Simulation summary

When a lone Ru adatom on the Ni-alloyed Cu(111) surface, with Ni in 25% of top-layer sites is calculated with transition-state theory on RPBE with r²SCAN+rVV10's prefactor (remark: not checked against measurements; the added element's arrangement is assumed), the single-path hopping rate in the most favorable direction at 25 °C is 1400 s⁻¹, the single-path hopping rate in the most favorable direction at 100 °C is 98000 s⁻¹, the single-path hopping rate in the most favorable direction at 250 °C is 1.2e+07 s⁻¹ and the single-path hopping rate in the most favorable direction at 400 °C is 1.8e+08 s⁻¹.